Calculated properties

Crystal & System & Functional & Remark & Quadrupole coupling C_Q of ¹⁷O [MHz] \\
\hline
low-density a-InGaZnO$_{4}$ model with ρ = 5.53 g·cm⁻³ & O atom (bonded to 1 In, 1 Ga and 1 Zn; 3.37 Å from the defect) at an O vacancy holding one H (charge -1; as H on metal; the missing O was bonded to 1 Ga and 2 Zn; nearest metals Ga at 1.6 Å, Zn at 2.4 Å, Zn at 2.8 Å, Zn at 3.3 Å and Ga at 3.3 Å) & HSE06 on r2SCAN geometries & such values missed their lab check; a learned potential made the glass; metals trap two of the electrons, and in HSE06 such forms are almost never as stable as charge +1 & 5.68 \\